Calculated properties

compound, symmetry, case, theory, remark, surface energy γ [J/m²]
GaAl2As2Sb, Imm2, "(010) surface, 12.4 Å film", LDA, doubtful: it includes the strain energy of another functional's geometry, 0.90